Calculated properties

BEEF-vdW gives BaHfV<sub>2</sub>O<sub>8</sub> (space group P-3m1, No. 164) (biaxial ε<sub>∥</sub> = +2%, (10-10) plane) an E<sub>strain</sub> of 3.376 meV atom⁻¹ and an average of the two in-plane principal stresses (tension taken as positive) of 1.670 GPa.